DFT results

crystal	theory	remark	ΔH_298K of reaction [kJ mol⁻¹]
the gas-phase reaction MoCp(CO)2(NO) → MoCp(CO)(NO) + CO	r²SCAN+rVV10//PBE0-D3(BJ)	the same calculation in ωB97M-V missed its lab check; a ground state's spin is unsure	239.8